At the HISS level, Oᵢ–Hᵢ in monoclinic HfO₂ [P2₁/c] (net spin 1 μB at charge -2 and 0 μB at charge -3, in a metastable form at charge -3) (remark: one charge is never the lowest (negative U); the pair isn't bound at some charges; one vibration describes it poorly; the host also self-traps holes; from an extrapolated curve; such barriers missed their lab check, and real ones can be far lower) shows a Marcus capture barrier (hole capture at charge -3) of 0.08 eV.
According to HISS, the Nᵢ defect in m-ZrO₂ (net spin 1 μB at charge +4 and 0 μB at charge +3, in a metastable form at charge +4) (remark: one charge is never the lowest (negative U); the host also self-traps holes; from an extrapolated curve; such barriers missed their lab check, and real ones can be far lower) has a Marcus capture barrier (hole capture at charge +3) of 0.15 eV.
According to HSE06, Be on Ga's site next to Mg on Ga's site in wurtzite GaN [P63mc] (net spin 1 μB at charge -1 and 0 μB at charge -2) (remark: the pair isn't bound at some charges; from an extrapolated curve; such barriers missed their lab check, and real ones can be far lower) has a Marcus capture barrier (electron capture at charge -1) of 1.21 eV, a classical capture barrier from the configuration-coordinate curves (hole capture at charge -2) of 0.14 eV and a Marcus capture barrier (hole capture at charge -2) of 0.05 eV.
At the HISS level, Os on Ti's site in rutile TiO2 [P42/mnm] (net spin 1 μB at charge +3 and 2 μB at charge +2) (remark: depends on the cell's size; such barriers missed their lab check, and real ones can be far lower) shows a Marcus capture barrier (electron capture at charge +3) of 1.16 eV.
At the DD-r2SCAN level, Hf_{Si}–F_{O} in quartz (SiO₂) [P3₂21] (net spin 0 μB at charge +1 and 1 μB at charge 0, in a metastable form at charge +1) (remark: it has rearranged away from the named sites; one charge is never the lowest (negative U); the carrier changes its orbital on the way; one vibration describes it poorly; other motions may carry the capture; such barriers missed their lab check, and real ones can be far lower) shows a Marcus capture barrier (electron capture at charge +1) of 0.00 eV.
According to DD-r2SCAN, vanadium replacing La in A-type La₂O₃ (net spin 1 μB at charge +1 and 2 μB at charge 0) (remark: such barriers missed their lab check, and real ones can be far lower) has a Marcus capture barrier (electron capture at charge +1) of 0.29 eV.
According to DD-r2SCAN, the complex formed by a C vacancy and vanadium replacing Si in 4H-SiC (on the hexagonal site of C and the quasi-cubic site of Si, net spin 0 μB at charge -1 and 1 μB at charge -2, in a metastable form at charge -1) (remark: may be a broken-symmetry spin state; such barriers missed their lab check, and real ones can be far lower) has a Marcus capture barrier (electron capture at charge -1) of 0.23 eV and a Marcus capture barrier (hole capture at charge -2) of 2.26 eV.
According to r2SCAN, V_{O}–Li_{Ga} in beta-Ga₂O₃ (on the Ga site with 6 O neighbours at a mean 2.00 Å and the O site with 3 Ga neighbours at a mean 1.87 Å, net spin 1 μB at charge -1 and 0 μB at charge -2, in a metastable form at charge -1) (remark: one charge is never the lowest (negative U); the host also self-traps holes; such barriers missed their lab check, and real ones can be far lower) has a Marcus capture barrier (hole capture at charge -2) of 0.06 eV.
At the r2SCAN level, the N_{O} defect in HfZrO₄ [Pc] (on the O site with 1 Hf + 2 Zr neighbours at a mean 2.11 Å, net spin 0 μB at charge +3 and 1 μB at charge +2, in a metastable form at charge +2) (remark: it has rearranged away from the named sites; the carrier changes its orbital on the way; one vibration describes it poorly; the host also self-traps holes; from an extrapolated curve; such barriers missed their lab check, and real ones can be far lower) shows a Marcus capture barrier (hole capture at charge +2) of 0.31 eV.
At the HISS level, the O_{As} defect in B3 AlAs (net spin 0 μB at charge +1 and 1 μB at charge 0) (remark: other motions may carry the capture; such barriers missed their lab check, and real ones can be far lower) shows a Marcus capture barrier (electron capture at charge +1) of 0.02 eV.
According to HSE06, Nᵢ–As_{Si} in diamond cubic Si [Fd-3m] (net spin 1 μB at charge +1 and 0 μB at charge 0) (remark: one charge is never the lowest (negative U); from an extrapolated curve; such barriers missed their lab check, and real ones can be far lower) has a Marcus capture barrier (electron capture at charge +1) of 0.29 eV and a Marcus capture barrier (hole capture at charge 0) of 0.06 eV.
According to HISS, Oᵢ–Oᵢ in β-Si₃N₄ [P6₃/m] (net spin 0 μB at charge -2 and 1 μB at charge -3, in a metastable form at charge -2) (remark: a lower electronic state was found; one charge is never the lowest (negative U); the pair isn't bound at some charges; other motions may carry the capture; from an extrapolated curve; such barriers missed their lab check, and real ones can be far lower) has a Marcus capture barrier (hole capture at charge -3) of 0.00 eV.
According to DD-r2SCAN, the Cuᵢ defect in corundum (Al₂O₃) (net spin 1 μB at charge +2 and 0 μB at charge +1) (remark: such barriers missed their lab check, and real ones can be far lower) has a Marcus capture barrier (hole capture at charge +1) of 1.08 eV.
At the r2SCAN level, the Pt_{Al} defect in wurtzite AlN (net spin 2 μB at charge -1 and 1 μB at charge -2) (remark: such barriers missed their lab check, and real ones can be far lower) shows a Marcus capture barrier (electron capture at charge -1) of 0.32 eV and a Marcus capture barrier (hole capture at charge -2) of 1.57 eV.
At the HSE06 level, the Nᵢ defect in bixbyite In₂O₃ [Ia-3] (net spin 1 μB at charge +2 and 2 μB at charge +1) (remark: one vibration describes it poorly; from an extrapolated curve; such barriers missed their lab check, and real ones can be far lower) shows a Marcus capture barrier (electron capture at charge +2) of 0.50 eV.
According to DD-r2SCAN, Hᵢ–N_{As} in ZB GaAs (net spin 1 μB at charge 0 and 0 μB at charge -1, in a metastable form at charge 0) (remark: one vibration describes it poorly; from an extrapolated curve; such barriers missed their lab check, and real ones can be far lower) has a Marcus capture barrier (electron capture at charge 0) of 0.01 eV, a classical capture barrier from the configuration-coordinate curves (hole capture at charge -1) of 0.00 eV and a Marcus capture barrier (hole capture at charge -1) of 0.00 eV.